Calculations on Mo₄Te₅Se₃ (P3m1, no. 156) with HSE06 with spin-orbit coupling yield an excess of the least direct gap over the band gap by HSE06 with spin-orbit coupling of 0.00 eV and a narrowing of HSE06's band gap by spin-orbit coupling of 0.18 eV.
Calculations on BaBiO₂I (Cmcm, no. 63) with HSE06 with spin-orbit coupling yield an excess of the least direct gap over the band gap by HSE06 with spin-orbit coupling of 0.19 eV and a narrowing of HSE06's band gap by spin-orbit coupling of 0.22 eV.
Calculations on NaAcS₂ (R3̄m, no. 166) with HSE06 with spin-orbit coupling yield an excess of the least direct gap over the band gap by HSE06 with spin-orbit coupling of 0.26 eV and a narrowing of HSE06's band gap by spin-orbit coupling of 0.02 eV.
Calculations on SrZr₂SnS₆ (P2₁/m, no. 11) with HSE06 with spin-orbit coupling yield an excess of the least direct gap over the band gap by HSE06 with spin-orbit coupling of 0.00 eV and a narrowing of HSE06's band gap by spin-orbit coupling of 0.00 eV.
With HSE06 with spin-orbit coupling, we obtain for Cs₃Ag₃Bi₂ (R3̄m, no. 166) an excess of the least direct gap over the band gap by HSE06 with spin-orbit coupling of 0.33 eV and a narrowing of HSE06's band gap by spin-orbit coupling of 0.24 eV.
With HSE06 with spin-orbit coupling, we obtain for half-Heusler LiZnAs an excess of the least direct gap over the band gap by HSE06 with spin-orbit coupling of 0.06 eV and a narrowing of HSE06's band gap by spin-orbit coupling of 0.11 eV.
Calculations on Rb2PdSb2 (Cmcm) with HSE06 with spin-orbit coupling yield an excess of the least direct gap over the band gap by HSE06 with spin-orbit coupling of 0.27 eV and a narrowing of HSE06's band gap by spin-orbit coupling of 0.02 eV.
Calculations on In₂TiCl₆ (Fm3̄m, no. 225) with HSE06 with spin-orbit coupling yield an excess of the least direct gap over the band gap by HSE06 with spin-orbit coupling of 0.31 eV and a narrowing of HSE06's band gap by spin-orbit coupling of 0.00 eV.